{"compound": "CdHg2Te3", "space_group": "Imm2", "system": "(010) surface, 20.8 Å film", "method": "DFT-r2SCAN", "remark": "doubtful: it includes the strain energy of another functional's geometry", "surface energy [J/m²]": 0.15}
{"compound": "Be4HfTi3Si4", "space_group": "#10", "system": "Ti-site Y (Y_Ti) (site 3 of 3), sublattice concentration 1/6", "method": "PET-OMAD-S (machine-learned potential)", "substitution energy E_sub [eV]": 0.40}
{"compound": "(001)-oriented WMo surface", "space_group": "#74", "system": "17.8 Å thick film", "method": "DFT-PBEsol", "density of states N(E) averaged over approximately EF ± 0.2 eV [states/eV per atom]": 0.629}
{"compound": "titanium monosulfide (TiS)", "space_group": "#194", "system": "(10-10) surface, 8.3 Å thick film", "method": "PET-OMAD-S (machine-learned potential)", "surface energy [J/m²]": 1.08}
{"compound": "galena (PbS)", "space_group": "Fm-3m", "system": "(001) surface, 8.9 Å film", "observed": "PbS (Fm-3m): ionisation energy 5 eV (photoemission threshold)", "method": "DFT-HSE06", "VBM depth below vacuum [eV]": 4.72}
{"compound": "Ru2CoNiAl4", "space_group": "#166", "system": "neutral Al-on-Co antisite defect (Al_Co), 32-atom cell, μi = μi(pure element)", "method": "DFT-PBE", "E_f [eV]": 1.60}
{"compound": "Ge3N4", "space_group": "P31c", "system": "C substituting for N (site 1 of 4), 1 in 16", "method": "HSE06@PBE", "calculated HOMO-LUMO energy gap ΔEHL [eV]": 2.138, "net μ_spin per cell [Bohr magnetons]": 1, "largest atomic spin magnetic moment [Bohr magnetons]": 0.248}
{"compound": "(001)-oriented rock-salt lead selenide surface", "space_group": "#225", "system": "9.2 Å thick film", "method": "DFT-PBE", "remark": "doubtful: it includes the strain energy of another functional's geometry", "surface energy [J/m²]": 0.21}
{"compound": "Cs2IBr", "space_group": "#123", "method": "AM05", "mean atomic volume [Å3/atom]": 44.4}
{"compound": "(110)-oriented LiAsSe2 surface", "space_group": "#12", "system": "16.2 Å thick film", "method": "DFT-PBE", "remark": "doubtful: it includes the strain energy of another functional's geometry", "surface energy [J/m²]": 0.07}
{"compound": "AlInPO5", "space_group": "#1", "method": "DFT-PBE", "remark": "doubtful: it includes the strain energy of another functional's geometry", "enthalpy of formation [eV atom⁻¹]": -2.12}
{"compound": "tantalum ditelluride (TaTe2)", "space_group": "#186", "system": "2D sheet, 1-layer slab", "method": "PBE+D3(BJ)", "cleaving energy [J/m²]": 0.68}
{"compound": "Ti2SSe2Te", "space_group": "#164", "method": "PBE+D3(BJ)", "cell length a [Å]": 3.450, "c lattice constant [Å]": 25.03}
{"compound": "(010)-oriented Cd5Se2Te3 surface", "space_group": "#8", "system": "4.6 Å thick film", "method": "DFT-HSE06", "VBM depth below vacuum [eV]": 6.08}
{"compound": "antifluorite rubidium sulfide", "method": "DFT-PBE", "mean clamped-ion dielectric constant": 3.182, "long-wavelength refractive index n∞ averaged over polarisation directions": 1.784, "linear birefringence (e-ray index minus o-ray index)": 0.000}
{"compound": "TaMoTe4", "space_group": "P-6m2", "system": "neutral Ta vacancy, 24-atom cell, from the pure elements", "method": "rev-vdW-DF2", "E_f [eV]": 1.95}
{"compound": "(11-20)-oriented In3GaN4 surface", "space_group": "#160", "system": "3.4 Å thick film", "method": "DFT-HSE06", "CBM depth below vacuum [eV]": 3.87}
{"compound": "(001)-oriented beta-platinum(II) iodide surface", "space_group": "#14", "system": "10.2 Å thick film", "method": "DFT-PBEsol", "calculated minimum direct band gap [eV]": 0.577}
{"compound": "(100)-oriented Mg5CdO6 surface", "space_group": "#12", "system": "4.6 Å thick film", "method": "DFT-r2SCAN", "CBM depth below vacuum [eV]": 3.47}
{"compound": "BaSrZrSnO6", "space_group": "I4/mmm", "method": "WC", "calculated band-gap energy [eV]": 2.34}
{"compound": "tetragonal zirconium dioxide", "observed": "ZrO2 (tetragonal, P42/nmc): smallest direct gap 5.87 eV (film, nanostructure, 5 nm layers in Al2O3 nanolaminate, Al2O3 absorption subtracted, optical transmission and reflection)", "method": "DFT (LDA)", "calculated minimum direct band gap [eV]": 4.068}
{"compound": "(001)-oriented alpha-cristobalite silica surface", "system": "5.3 Å thick film", "observed": "SiO2 (amorphous): ionisation energy 9.4 eV", "method": "HSE06@PBE", "VBM depth below vacuum [eV]": 9.45}
{"compound": "MgHfB4", "space_group": "#47", "system": "neutral Mg-on-Hf antisite defect (Mg_Hf), 24-atom cell, μi = μi(pure element)", "method": "TPSS", "remark": "doubtful: it includes the strain energy of another functional's geometry", "E_f [eV]": 2.59}
{"compound": "indium arsenide (InAs)", "system": "(110)-cut slab, approximately 13 Å thick, with Sb on the outermost As sites", "method": "HSE06@PBE", "CBM depth below vacuum [eV]": 4.14}